Simulation summary

Q: What does PBEsol ΔSCF on r2SCAN+rVV10 geometries give for a surface Hf atom (bonded to 6 O; 0.9 Å below the adsorbate-free surface's top heavy atom) beside intact adsorbed Ru(EtCp)2 on bare monoclinic HfO2(001) (coverage 0.95 per nm²) (remark: its lab check passed, but had no case like this; the surface is metastable, as it has a lower form; partly dissociated, with a bond stretched by over 18%; a bond of the surface opens; less sure, as electrons probably drifted into a level that the hole pulls down; less sure for a transition metal in a compound)?
A: The XPS chemical shift of Hf 4f7/2 from the substrate component is -0.12 eV.